Hf<sub>2</sub>Zr<sub>2</sub>N<sub>3</sub> (space group R3m), (11-20) slab, 6.4 Å slab by r2SCAN+rVV10 → D(E) averaged from about 0.2 eV below to about 0.2 eV above E<sub>F</sub> 0.591 states/eV per atom